DFT results

| Compound | Space group | System | Method | Remark | Result |
|---|---|---|---|---|---|
| V_O + N near the interface of a-Al₂O₃ on a-InGaZn₄O₇ | - | 0.7 Å into the amorphous Al2O3 from interface 1 | HISS | one site in one model; includes a wider rearrangement of the stack; not checked against measurements | Eb(N) at constant q = +1 (vs. free N atom, Eb > 0 means bound) 3.37 eV; Eb(N) at constant q = 0 (vs. free N atom, Eb > 0 means bound) 5.77 eV |
| isolated Co adatom on one Au layer pseudomorphic with Ru(0001) | - | - | transition-state theory on RPBE with r²SCAN+rVV10's prefactor | not checked against measurements; the added element's arrangement is assumed | single-path hopping rate in the most favorable direction at 25 °C 3.2e+10 s⁻¹; single-path hopping rate in the most favorable direction at 100 °C 7.6e+10 s⁻¹ |
| gas-phase dissociative ionization e⁻ + tBu-dad → (CH3)3CNCHCHNC(CH2)(CH3)2⁺ (rearranged) + H + 2 e⁻ | - | parent molecule: 1,4-di-tert-butyl-1,4-diazabutadiene | ωB97M-V//ωB97X-D3(BJ) | - | thermochemical threshold Eth(0 K) 8.81 eV |
| copper dialuminide (CuAl₂) | #140 | interstitial-interstitial H–O complex, θ phase structure, 96-site supercell, 2.90 Å apart, sharing no host neighbours, H beside 2 Al, O beside 4 Al | RPBE on rescaled r²SCAN geometries | not checked against measurements | binding energy Eb (positive values indicate an attractive interaction) 0.051 eV |
| CH₂C* → CH₂* + C* on the Si-terminated (011) surface of MnP-type RhSi (b < a < c) | - | - | harmonic transition-state theory on r²SCAN+rVV10//rev-vdW-DF2 | the same calculation in rev-vdW-DF2 missed its lab check on barriers | log10 of the rate constant of the forward reaction in s⁻¹ at 200 °C -10.3; log10 of the rate constant of the forward reaction in s⁻¹ at 300 °C -6.2; log10 of the rate constant of the forward reaction in s⁻¹ at 400 °C -3.3; log10 of the reverse rate constant in s⁻¹ at 300 °C, per site at unit coverages 2.4 |
| bare (110) face of molybdenum | - | reaction [C4H10N]* + MoCl5 → Cl* + [C4H10N]MoCl4* at a full inhibitor layer of butylamine (bound by BuNH2 → C4H10N* + ½ H2; 5.9 per nm²), less one molecule per cell,, 1.54 nm² cell, gas at 10 Pa | transition-state theory on rev-vdW-DF2//r²SCAN+rVV10 | not checked against measurements; from a constrained structure, not a true saddle; the adsorbed precursor is ionized, so this holds only at about one per cell; the top may be a constrained point on the way into the layer; with estimated vibrations | Arrhenius parameter Ea for the rate constant from the adsorbed state at 400 °C 0.68 eV; log10 of the rate constant from the adsorbed state in s⁻¹ at 400 °C 7.1 |
| OH-terminated α-cristobalite SiO₂(101) (4.9 single silanols/nm²) | - | etch step (*O)2SiF2 + H(g) → (*O)SiHF2 + *O• (H• breaking the Si-O back bond, from the Si side; once the site has reacted with 1 HF), 1.63 nm² cell | HSE06-D3(BJ)//r²SCAN+rVV10 | this method missed its lab check on barriers; semilocal DFT tends to lower or remove radicals' barriers | forward activation barrier starting from the adsorbed reactant 2.53 eV; transition-state energy relative to the separated reactants 2.49 eV; activation barrier in the reverse direction 0.66 eV; highest overall barrier between any state and a later state on the energy profile 2.53 eV |
| adsorbed C₂H₆ on Al-terminated Al₃Ti(110) | - | - | detailed balance with unit sticking on optB88-vdW//rev-vdW-DF2 | the same calculation in rev-vdW-DF2 missed its lab check on binding energies | log₁₀ of the desorption rate coefficient in s⁻¹ at 200 °C 11.4; log₁₀ of the desorption rate coefficient in s⁻¹ at 300 °C 11.7; log₁₀ of the desorption rate coefficient in s⁻¹ at 400 °C 11.8 |
| pair of neutral Sc and Bi atoms in vacuum | - | lowest electronic state found, relative to the separate atoms | scalar-relativistic LDA | not checked against measurements | interaction energy ΔE_int at 0.3 Å 9814.8 eV; interaction energy ΔE_int at 0.35 Å 6586.9 eV; interaction energy ΔE_int at 0.4 Å 4529.1 eV; interaction energy ΔE_int at 0.45 Å 3210.2 eV; interaction energy ΔE_int at 0.5 Å 2345.3 eV; interaction energy ΔE_int at 0.6 Å 1320.6 eV |
| pyridine adsorbed on Si0.5Ge0.5(100), with OH on each dimer's Si and H on its Ge, on alternate sides of the row | - | coverage 0.82 per nm², intact | ωB97M-V//r²SCAN+rVV10 | not checked against measurements; one random arrangement of the alloy | adsorption energy (negative if bound) -0.76 eV |
| the aqueous cleavage of the Ga-P bond of GaCl2(H2O)-PH2 (a cluster model of GaP) by HCl | - | 3 further explicit waters, etchant at 1 mol/L, its parts already together, a path on which the metal first binds the new group | ωB97M-V/SMD//B3LYP-D4 | this method missed its lab check; in ωB97M-V/SMD it lies below a neighboring minimum, so is no barrier from that side; includes the metal's uptake of water; the metal may hold too few waters | free energy of the third transition state (Ga-P bond breaking) with respect to the isolated reactants at 25 °C -22.6 kJ/mol |
| a-HfO₂ (6.7 OH/nm²) | - | reaction O-H* + HfCp(NMe2)3 → O-Hf(C5H5)(NMe2)2* + HNMe2 (HfCp(NMe2)3 = (cyclopentadienyl)tris(dimethylamido)hafnium) at a full inhibitor layer of pyrrole (bound by pyrrole + OH* → C4H4N* + H2O; 3.3 per nm²), less one molecule per cell,, 1.19 nm² cell, gas at 10 Pa | transition-state theory on optB88-vdW//r²SCAN+rVV10 | not checked against measurements; a spectator ligand has slipped on or left its metal; an unconfirmed saddle; one patch of a glass that a learned potential made; the separated products may be too high; with estimated vibrations | log10 of the net rate per site in s⁻¹ at 150 °C, ignoring competing reactions -7.7; log10 of the net rate per site in s⁻¹ at 250 °C, ignoring competing reactions -4.7; log10 of the net rate per site in s⁻¹ at 350 °C, ignoring competing reactions -4.6 |